First-principles data

monoclinic hafnium(IV) oxide, Ta–H complex (Ta_Hf–H_i), charge -1, spin 1/2, about C1 symmetry, nucleus: H with 1 Ta at 1.79 Å and 1 Hf at 2.18 Å, part of the defect, 1.79 Å from the atom with the most spin | HSE06 | principal ¹H hyperfine value (smallest in size) -9.25 MHz | principal ¹H hyperfine value (middle in size) -30.8 MHz | principal ¹H hyperfine value (largest in size) -32.4 MHz